When MgRh2PdB (P4/mmm) is calculated with r²SCAN, the main component Vzz of the EFG tensor at Pd is -4.59 ×10²¹ V/m², the palladium electric field gradient (EFG) asymmetry parameter is 0.00, the Pd quadrupolar coupling constant CQ (absolute value) is 73.2 MHz, the highest Pd NQR frequency is 22.0 MHz, the main component Vzz of the EFG tensor at B is 0.39 ×10²¹ V/m² and the boron electric field gradient (EFG) asymmetry parameter is 0.00.